r²SCAN+rVV10 run on In2PoS2 in I4_1md finished: mean electron mass = 0.21 electron masses
r²SCAN+rVV10 run on ScCl in R-3m finished: field gradient Vzz (Sc) = -1.74 ×10²¹ V/m², field gradient's asymmetry (Sc) = 0.00, quadrupole coupling size (Sc) = 9.23 MHz, highest NQR line (Sc) = 1.98 MHz, field gradient Vzz (Cl) = 0.72 ×10²¹ V/m², field gradient's asymmetry (Cl) = 0.00
r²SCAN+U run on Sr2MnSn2O8 in C2/m finished: elastic constant (C44) = 68.6 GPa, elastic constant (C55) = 55.4 GPa, elastic constant (C66) = 29.7 GPa, elastic constant (C15) = 2.2 GPa, elastic constant (C25) = -7.5 GPa, elastic constant (C35) = -19.0 GPa
r2SCAN meta-GGA run on CaAgF3 in Cmmm finished: theoretical band gap = 2.10 eV